Calculated properties

amorphous InGaZnO4 (cooled at 3 K/ps), O atom (neighbours Ga at 1.87 Å (which has 4 O), Zn at 1.99 Å (4 O), In at 2.04 Å (5 O)), defect-free, quenched sample 2, 1 eV broadening, energy scale calibrated to ZnO's measured peak; LAK with a full core hole on r²SCAN geometries (remark: such values missed their lab check; a learned potential made the glass); onset energy of the oxygen K-edge NEXAFS spectrum at the 0.25 Mb level: 531.67 eV; centre of gravity of the oxygen K-edge X-ray absorption spectrum over 528–548 eV: 538.27 eV; photon energy of the 1st of 2 absorption maxima at the oxygen K edge: 534.7 eV; E_peak (O K-edge XAS, 2nd of 2 peaks): 544.7 eV
amorphous In-Ga-Zn oxide (In:Ga:Zn = 10:1:1), O atom (neighbours In at 2.08 Å (which has 5 O), In at 2.20 Å (5 O), In at 2.27 Å (6 O)), defect-free, quenched sample 1, 1 eV broadening, energy scale calibrated to ZnO's measured peak; LAK with a full core hole on r²SCAN geometries (remark: such values missed their lab check; a learned potential made the glass); onset energy of the oxygen K-edge NEXAFS spectrum at the 0.25 Mb level: 530.97 eV; centre of gravity of the oxygen K-edge X-ray absorption spectrum over 528–548 eV: 537.98 eV; photon energy of the 1st of 4 absorption maxima at the oxygen K edge: 532.9 eV; E_peak (O K-edge XAS, 2nd of 4 peaks): 537.9 eV; O K-edge XANES peak position (peak 3 of 4): 543.5 eV; O K-edge XAS peak position (4th of 4 peaks): 546.5 eV